First-principles data

Formula & System & Method & Nb-C distance (center to ligand) [Å] & Shortest Nb-Cl distance (center to ligand) [Å] & Longest Nb-Cl distance (center to ligand) [Å] & Smallest C-Nb-Cl angle [degrees] & Largest C-Nb-Cl angle [degrees] & Smallest Cl-Nb-Cl angle [degrees] \\
\hline
gaseous Nb(tBu)Cl4 & name: (tert-butyl)tetrachloroniobium & ωB97X-D3(BJ) & 2.138 & 2.268 & 2.311 & 93 & 118 & 87 \\